DFT results

| compound | case | theory | remark | computed E_gap (thin slab, incl. surface states, before reaction) [eV] | highest occupied level of the slab relative to the vacuum level before the reaction [eV] | E_LUMO − E_vac of the slab before reaction [eV] | computed band gap E_g of the thin slab with surface states at the transition-state geometry [eV] | computed HOMO–LUMO gap of the thin slab with adsorbed reaction products (including surface states) [eV] |
|---|---|---|---|---|---|---|---|---|
| H-terminated Si(111) | reaction GeH2(g) + H* → GeH3* (insertion in a surface bond) at a surface Si atom, 1.15 nm² cell | HSE06-D3(BJ)//r2SCAN+rVV10 | its k-points omit Γ, so the gap may be too wide | 1.68 | -5.24 | -3.56 | 1.68 | 1.68 |